First-principles data

3C-SiC (F-43m), Mg_Si defect, net spin 3 μB at charge +1 and 2 μB at charge 0 | hybrid DFT (HSE06) (remark: such energies were too low in their lab check) | vertical emission energy if radiative (electron capture at charge +1) 1.41 eV | vertical photoionization energy (electron release from charge 0) 2.07 eV | vertical emission energy if radiative (hole capture at charge 0) 0.16 eV | vertical photoionization energy (hole release from charge +1) 0.82 eV
ferroelectric orthorhombic HfO2, O_i defect, net spin 1 μB at charge -1 and 0 μB at charge -2 | hybrid DFT (HSE06) (remark: one charge is never the lowest (negative U); such energies were too low in their lab check) | vertical emission energy if radiative (electron capture at charge -1) 2.39 eV | vertical photoionization energy (electron release from charge -2) 5.70 eV | vertical emission energy if radiative (hole capture at charge -2) 0.39 eV | vertical photoionization energy (hole release from charge -1) 3.70 eV